Computed values

At the PBE level, MgZn (P63/mmc) shows an electronic DOS in a window of about ±0.4 eV centered on the Fermi energy of 0.334 states/eV per atom.